Q: What does PBE give for the (0001) surface of hcp Ru (space group P63/mmc) (4.3 Å film)?
A: The surface energy is 2.6 J/m2.

Task: estimate the PET-OMat-S (machine-learned potential) result for the (11-20) surface of Zr2CN (space group R-3m) (8.2 Å film).
Answer: surface energy 2.7 J/m2

Q: What does PET-OMAD-S (machine-learned potential) give for a GeSb2Se2Te2(0001) slab (space group R-3m, No. 166) (13.0 Å thick film)?
A: The surface energy is 0.3 J/m2.

Task: estimate the LDA result for an orthorhombic chromium monoboride(001) slab (10.1 Å thick film) (remark: doubtful: it includes the strain energy of another functional's geometry).
Answer: surface energy 4.6 J/m2